Task: estimate the GGA-PBEsol result for a S_Se center (next to 1 Mo and 2 Ti) in a sheet of Ti2ZrMoSe8 (1 out of 16).
Answer: density of states within about 0.4 eV of the Fermi level 0.481 states/eV per atom, spin polarisation near the Fermi level 3.68 %, net spin moment of the cell 1.459 μB and largest spin moment on one atom 0.426 μB